Simulation summary

PdTi (space group P4/nmm) was studied in PBEsol, where its elastic stiffness constant C13 equals 135.8 GPa, its elastic stiffness constant C33 equals 215.6 GPa, its elastic stiffness constant C44 equals 84.10 GPa and its ν_VRH equals 0.368.
Within r²SCAN, GaInLa2C2O2 (space group P3m1) is found to have an elastic stiffness constant C13 of 88.19 GPa, an elastic stiffness constant C33 of 180.7 GPa, an elastic stiffness constant C44 of 64.99 GPa, a ν_VRH of 0.291, a polycrystalline longitudinal sound velocity of 5.658 km/s and a vt (polycrystal) of 3.072 km/s.
Within PBEsol, ZrGeO4 (space group I41/amd) is found to have an elastic stiffness constant C13 of 142.4 GPa, an elastic stiffness constant C33 of 436.0 GPa, an elastic stiffness constant C44 of 85.90 GPa, a ν_VRH of 0.319, a polycrystalline longitudinal sound velocity of 7.688 km/s and a vt (polycrystal) of 3.963 km/s.
Within r2SCAN+D3(BJ), Al6Se5S (space group P3m1) is found to have an elastic stiffness constant C13 of 9.26 GPa, an elastic stiffness constant C33 of 32.76 GPa, an elastic stiffness constant C44 of 8.30 GPa and a ν_VRH of 0.248.